Formula	Space group	System	Theory	Remark	Resistivity times mean free path, ρλ (along c) [10⁻¹⁶ Ω m²]
Mo₂PtTi₂	I4/mmm	-	PBEsol	doubtful	19.41
In₂TaTi₃	P4/mmm	-	PBEsol	doubtful	113.4
PdSiTi	P-6m2	-	r2SCAN+rVV10	-	8.464
Al₃PdPt₂	P4/mmm	-	r²SCAN	-	10.98
YAgNiB2C	I-4m2	-	r²SCAN	-	16.45
BaCu₄La	P6/mmm	at the lattice parameters of BaLaZn₄	r²SCAN	-	55.86
Ba₂Mg₃Zn	R-3m	-	r²SCAN	-	11.88
Ag₄Sc	I4/m	-	r²SCAN	-	15.19